RPBE on r²SCAN geometries predicts that Zn on Al's site in Al3Sc [Pm-3m] (remark: not checked against measurements) has a solution energy of Zn relative to bulk Zn and bulk Al of 0.03 eV. transition-state theory on rev-vdW-DF2//r²SCAN+rVV10 gives the reaction benzotriazole → C6H4N3* + H* (by C-H scission) on bare (111) face of copper (0.88 nm² surface unit cell, gas-phase pressure of 10 Pa) (remark: this method missed its lab check on sticking probabilities; assumes that the H is carried off; with estimated vibrations) a log10 of the net turnover frequency in s⁻¹ at 150 °C, neglecting competing reactions of -3.4, a log10 of the net turnover frequency in s⁻¹ at 250 °C, neglecting competing reactions of -2.8, a log10 of the net turnover frequency in s⁻¹ at 350 °C, neglecting competing reactions of -2.4 and a log10 of the net turnover frequency in s⁻¹ at 450 °C, neglecting competing reactions of -2.0. PBEsol on HSE06 geometries gives Nb at a substitutional site (NbSi) in diamond cubic silicon [Fd3̄m, #227] (charge 0, spin 1/2, about D2d symmetry, nucleus: Si with 4 Si at 2.35 to 2.36 Å, 3.84 Å from the atom with the most spin, mean of 4 alike) (remark: the isotropic part lacks core polarization) a ²⁹Si Fermi contact term of -1.05 MHz and a silicon-29 dipolar hyperfine coupling constant (A∥ − A_iso)/2 of 0.30 MHz. ωB97M-V without VV10//ωB97X-D3(BJ) gives gaseous RhOF2 (name: difluorooxorhodium) (remark: not checked against measurements) a mean static electronic polarisability of 5.54 Å³. RPBE predicts that the bcc Mo Σ9 (221)[11̄0] symmetrical tilt grain boundary containing F (solute coverage of 1.12 nm⁻²) (remark: the same calculation in r2SCAN missed its lab check) has a segregation energy at the most stable site, relative to the most stable site in bulk Mo (negative = bound) of -2.63 eV. LAK on r²SCAN geometries gives an In atom (bonded to 5 O; 3.88 Å from the defect) at an O vacancy (charge 0; the missing O was bonded to 1 In, 1 Ga and 2 Zn; nearest metals Zn at 1.6 Å, Ga at 1.8 Å, Zn at 1.8 Å, In at 2.9 Å and Zn at 3.4 Å) in amorphous In-Ga-Zn oxide (In:Ga:Zn = 2:1:2) (remark: such values missed their lab check, which had only other elements; a learned potential made the glass) a ¹¹⁵In quadrupolar coupling constant C_Q of 204 MHz. r²SCAN+rVV10 gives the reaction [C4H9S]* + Ru(EtCp)(dmpd) → dmpd* + [C4H9S]Ru(EtCp) (Ru(EtCp)(dmpd) = (2,4-dimethylpentadienyl)(ethylcyclopentadienyl)ruthenium) at a full inhibitor layer of butanethiol (bound by BuSH → C4H9S* + ½ H2; 5.7 per nm²), less one molecule per cell, on bare (0001) face of ruthenium (A = 1.57 nm² per cell) (remark: not checked against measurements; a higher saddle may lie on the way; from a constrained structure, not a true saddle) a TS energy relative to separated reactants of 2.52 eV and an activation energy from the adsorbed state of 3.15 eV. ωB97M-V/C-PCM//B3LYP-D4 gives Si–Ge bond oxidation in SiH₃-GeH₃ (SiGe cluster model) by aqueous H₂O₂ (explicit solvation by 3 extra waters, 1 molar etchant, oxidation in more than one elementary step) (remark: this method missed its lab check) a ΔG of the reactant complex vs. separated reactants (25 °C) of 37.9 kJ/mol, a free energy of the adduct intermediate relative to the isolated reactants at 25 °C of 111.0 kJ/mol, a ΔG(TS2) vs. separated reactants (Ge–O forming, Si–Ge and O–O breaking, H transfer, 25 °C) of 141.2 kJ/mol and a relative Gibbs energy of the post-reaction complex (25 °C, separated reactants as zero) of -394.9 kJ/mol. DFT (r2SCAN) predicts that the Ti adatom on the C49 TiSi₂(010) slab terminated by a layer of Si atoms (ideal bulk truncation, energetically most favorable termination) (remark: this method missed its lab check on pure metals' adatoms; its lowest form is Si vacancy plus Ti on Si's site plus 2 × Si adatom; a lower path may exist; this ideal face wouldn't be stable in equilibrium) has an energy barrier to migration parallel to [100] of 0.86 eV, a sum of formation and migration energies for diffusion along [100], stoichiometric composition at 300 °C of 1.60 eV, a saddle-point energy for hopping along [100], referenced to the unreconstructed defect of 0.17 eV, a barrier height for migration crosswise to [100] of 0.91 eV, a ΔE_f + ΔE_m for diffusive transport perpendicular to [100], stoichiometric crystal at 300 °C of 1.65 eV and a diffusion barrier across [100] measured from the lowest-energy metastable state on the pathway of 0.83 eV. one-shot HSE06 on r²SCAN+rVV10 orbitals and geometries predicts that a freestanding ZrO₂ membrane with (111) faces and 5 cation layers, derived from the polar oIII polymorph (Pca2_1) (polar c axis, coverage of 1 NH₃ per 46 Å² on each face) (remark: not checked against measurements; includes the effect of the field from its faces' net charge) has a slab energy in excess of the bulk crystal and free NH₃ at 0 K, divided by the total area of both surfaces of 0.846 J/m2, a ΔE vs. bulk m-phase (P21/c) and free NH₃ at 0 K of 304.1 meV per cation and a reaction energy per NH₃ taken up by the bare film (negative if exothermic) of -1.140 eV. rev-vdW-DF2 gives the reaction CH3C(O)CC(CH3)O* → CH3CCC(CH3)O* + O* on Al-terminated RuAl(100) a d_TS(C-O), breaking bond of 1.98 Å, a ν_imag of the transition state (magnitude, slab frozen) of 199 cm-1, a net Bader charge on the adsorbate in the activated complex of -3.10 e and a ZPE(TS) − ZPE(reactant state) of -0.09 eV. DFT (r2SCAN) gives wurtzite Zn₀.₆₇Mg₀.₃₃O with 8.33% Sr on the cation sublattice (σ = 0, single SQS configuration, Zn₂₈Mg₁₆Sr₄O₄₈) (remark: the same calculation in r2SCAN+rVV10 missed its lab check) an in-plane optical dielectric constant (perpendicular to c) of 3.60 and a high-frequency dielectric constant parallel to the c axis of 3.65. DFT (r2SCAN) predicts that polar orthorhombic (Pca21) Hf0.5Zr0.5O2 with Ge on 9.38% of the cation sites (stress-free, one quasi-random Zr15Hf14Ge3O64 cell) has a mean static relative permittivity at constant strain of 28.2, an ε_11^S (static, a = long axis) of 19.8, a κ along b (static, fixed strain) of 31.8 and a static k value along the polar c axis at fixed strain of 33.2. r²SCAN+rVV10 predicts that a ferroelectric Pca2_1 Hf₀.₅Zr₀.₅O₂(001) film sandwiched between Mo(110) electrodes under short-circuit conditions (8 cation planes thick, ordered alloy, bcc Mo strained to fit the film, abrupt single-domain model, polarization counted from cubic fluorite, with 1/2 N added for each outermost cation at its top interface, polarized toward the top interface, planes counted from the interface that the polarization points away from) (remark: not checked against measurements) has a layer-resolved density of states at E_F for cation layer 7 of 0.0060 per eV per cation and a layer-resolved density of states at E_F for cation layer 8 of 0.10 per eV per cation. PBEsol on r²SCAN geometries predicts that interstitial Na in amorphous MgSiO₃ (+1 charge state, Fermi level at the middle of the gap, averaged over supercells using the most stable site in each) (remark: not checked against measurements; a learned potential made the glass; the glass settled further in some cells) has an E_sol (ref. bulk Na) of -2.21 eV and a solution energy relative to an isolated Na atom of -3.37 eV. CCSD(T)//ωB97X-D3(BJ) predicts that the gas-phase dissociative ionization e⁻ + SeMe(iPr) → SeMe⁺ + iPr + 2 e⁻ (remark: not checked against measurements) has a thermochemical onset at 0 K of 11.42 eV. DFT (r2SCAN) gives an O atom (neighbours In at 2.06 Å (which has 5 O), In at 2.13 Å (6 O), In at 2.15 Å (5 O); 2.97 Å from the defect) at an O vacancy (charge +2; the missing O was bonded to 1 In and 2 Ga; nearest metals In at 2.1 Å, Ga at 2.6 Å, Ga at 2.7 Å, Zn at 3.2 Å and In at 3.3 Å) in amorphous indium gallium zinc oxide with an atomic ratio of In:Ga:Zn = 2:1:1 (remark: such values missed their lab check; a learned potential made the glass; the sign means little, as η is near 1) a ¹⁷O quadrupolar coupling constant C_Q of 5.33 MHz and an asymmetry η_Q of the quadrupole coupling tensor of 0.96. DFT-PBEsol predicts that the Σ33(554)[11̄0] symmetric tilt GB in bcc Nb (remark: not checked against measurements) has a separation energy of 3.95 J/m2. r²SCAN+rVV10 predicts that the reaction In* + 3 HCl(g) + CO(g) → In vacancy holding 3 H + InCl3(CO)(g) at a top In atom (originally bonded to 5 O) on adsorbate-free In₂O₃(111) (bixbyite) (surface area of 1.78 nm² per cell) (remark: not checked against measurements; the last uptake includes an O atom's return to its site) has an overall energy of reaction per atom etched of -1.70 eV. optB88-vdW//rev-vdW-DF2 gives NH₃ on Co/Si-terminated CoSi₂(110) (remark: the same calculation in rev-vdW-DF2 missed its lab check) a ΔE_ads (negative for stable adsorption) of -1.05 eV. DFT (r2SCAN) predicts that a vacancy of Si next to interstitial H in HfSiO4 [I41/amd] (charge -3, C1 but nearly Cs symmetry) has a d(H–O) at the defect of 0.982 Å, a H...O separation between the hydrogen of the defect and the closest acceptor it points towards of 2.01 Å and a net integrated spin magnetization of 0 μ_B. DD-PBE0 gives interstitial oxygen in amorphous indium gallium zinc oxide (In:Ga:Zn = 2:1:3) (at a site where it rests at charge 0 as a peroxide ion, with O bonded to In at 2.15 Å, In at 2.27 Å, and O bonded to Zn at 1.93 Å, Zn at 2.07 Å) (remark: a learned potential made the glass; not checked against measurements, and a related check on crystals missed; a single hole may be bound too weakly; one site in one model) a (0/-1) charge transition level below the CBM of 0.44 eV, a (-1/-2) charge transition level below the CBM of 1.30 eV, a (0/-1) charge transition level above the VBM of 2.37 eV and a (-1/-2) charge transition level above the VBM of 1.51 eV. ωB97M-V//PBE0-D3(BJ) gives the gas-phase reaction Ta(NEt)(OtBu)3 → Ta(NEt)(OtBu)2 + OtBu (remark: not checked against measurements) a BDE at 298 K of 487.4 kJ/mol, a Δ_rG (298 K, 1 bar) of 423 kJ/mol, a Δ_rG (500 K, 1 bar) of 376 kJ/mol and a Δ_rG (700 K, 1 bar) of 331 kJ/mol. r²SCAN on HSE06 geometries gives the H-H pair (Hᵢ–Hᵢ) in sinoite (disilicon dinitride oxide) (charge +1, spin 1/2, about C1 symmetry, nucleus: O with 2 Si at 1.62 to 1.63 Å, 2.42 Å from the atom with the most spin) (remark: this charge is never the stable one) an oxygen-17 quadrupole coupling constant (QCC) of -5.06 MHz and a local spin population from Voronoi analysis of 0.024 electrons.